{"compound": "Na₃CoH₆", "space_group": "R3̄", "method": "HSE06", "calculated lowest direct bandgap [eV]": 4.44}
{"compound": "CsCo₂TaSe₆", "space_group": "Cm", "system": "NSP calculation", "method": "r2SCAN", "calculated lowest direct bandgap [eV]": 0.70}